DFT results

Within HSE06 hybrid DFT, near-interface N_O in an a-HfO2/a-In3GaZn2O8 stack (0.5 Å into the amorphous In3GaZn2O8 from interface 1, at a site bonded to 1 Ga + 1 Hf + 1 Zn) (remark: one site in one model; this method missed its lab check) is found to have an isotropic HFCC (14N) of the atom with the largest spin population, charge state 0 of 27.3 MHz.